Simulation summary

interstitial oxygen just below the silicon-terminated (011) surface of PtSi, axis order b < a < c, 1.3 nm⁻² of O, most stable site (depth ≤ 2.37 Å) / BEEF-vdW on rescaled rev-vdW-DF2 geometries (remark: the same calculation in rev-vdW-DF2 missed its lab check on pure metals; metastable, as a structure with a displaced host atom lies lower; reference state: metastable, as a structure with a displaced host atom lies lower) / energy relative to adsorbed O: 1.62 eV
subsurface O interstitial at the Si-terminated (112) surface of tetragonal MoSi₂, 8 O adatoms per cell (9.7 nm⁻²), the most weakly bound one moved to its preferred site between 2.15 and 4.3 Å deep while the rest remain adsorbed / r2SCAN+rVV10 on rescaled rev-vdW-DF2 geometries (remark: the same calculation in rev-vdW-DF2 missed its lab check on pure metals; the layer reconstructs the surface, and other reconstructions may be lower; reference state: metastable, as a structure with another adatom moved lies lower) / energy relative to adsorbed O: 4.04 eV
interstitially dissolved oxygen just under the stepped (211) face of rhodium, 7 O adatoms per cell (9.9 nm⁻²), the most weakly bound one moved to its preferred site between 2.15 and 4.3 Å deep while the rest remain adsorbed / rev-vdW-DF2 (remark: this method missed its lab check on pure metals) / energy relative to adsorbed O: 2.01 eV
subsurface interstitial O under the Sc-terminated ScSi(010) surface, axes c < a < b, the most weakly bound atom of an adsorbed layer of 5.2 O atoms/nm² (3 per cell), with the others left on the surface, most stable site up to 2.15 Å deep / r2SCAN+rVV10 on rescaled rev-vdW-DF2 geometries (remark: the same calculation in rev-vdW-DF2 missed its lab check on pure metals) / energy relative to adsorbed O: 0.26 eV
subsurface interstitial O under the Ru(0001) surface, the most weakly bound atom of an adsorbed layer of 10.5 O atoms/nm² (6 per cell), with the others left on the surface, most stable site up to 2.15 Å deep / RPBE on rescaled rev-vdW-DF2 geometries (remark: the same calculation in rev-vdW-DF2 missed its lab check on pure metals) / energy relative to adsorbed O: 2.58 eV